formula, space group, system, method, remark, formation energy [eV]
Zr5TaC2N4, P-6m2, "neutral tantalum vacancy, 48-atom cell, from the pure elements", HSE, doubtful: it includes the strain energy of another functional's geometry, 4.21
BaCaAu2As2, P-3m1, "neutral gold vacancy, 24-atom cell, from the pure elements", HSE, doubtful: it includes the strain energy of another functional's geometry, 0.71
In2GeSTe2, P3m1, "neutral indium vacancy (next to 3 S and 3 Te), 24-atom cell, from the pure elements", HSE, doubtful: it includes the strain energy of another functional's geometry, 0.22
AuInTe2, Pbcn, "neutral antisite tellurium on the indium sublattice, 32-atom cell, from the pure elements", MACE-MPA-0+D3(BJ) (machine-learned potential), -, 1.49
ScPdSi, P31m, "neutral palladium vacancy, 27-atom cell, from the pure elements", GGA-PBEsol, -, 2.90
HgZn5Te6, R3, "neutral tellurium vacancy (site 1 of 4), 24-atom cell, from the pure elements", MACE-MPA-0 (machine-learned potential), -, 1.59
V11W2, R-3m, "neutral vanadium vacancy (6-fold site), 52-atom cell, W-rich", r²SCAN, -, 2.41
PtPdSn4, P4/mmm, "neutral interstitial palladium, 24-atom cell, from the pure elements", MS-B86bl, doubtful: it includes the strain energy of another functional's geometry, 0.53
TiSn3S7Se, R3m, "neutral sulfur vacancy (site 3 of 3), 24-atom cell, from the pure elements", HSE, doubtful: it includes the strain energy of another functional's geometry, 1.18
CuGaSi2O6, R3, "neutral oxygen vacancy (next to 1 Ga and 2 Si), 40-atom cell, from the pure elements", r²SCAN, -, 4.89
Rb2CaMgSb2, P-4m2, "neutral antimony vacancy, 24-atom cell, from the pure elements", r²SCAN, -, 3.65
Ti6VMoC4, R3m, "neutral interstitial vanadium, 24-atom cell, from the pure elements", GGA-PBEsol, -, 3.93
Sc3RuAl2, P4/mmm, "neutral antisite scandium on the aluminum sublattice, 24-atom cell, from the pure elements", r²SCAN, -, 1.63
Ba3Ti2SnO9, Cmm2, "neutral titanium vacancy, 30-atom cell, from the pure elements", r2SCAN+D3(BJ), -, 16.04
La6As3TeSe2, P-1, "neutral lanthanum vacancy (next to 3 As, 1 Se and 2 Te), 36-atom cell, from the pure elements", GGA-PBEsol, -, 3.54
Al3N2P, Cm, "neutral N vacancy (site 4 of 4), 36-atom cell, from the pure elements", SevenNet-l3i5 (machine-learned potential), -, 3.70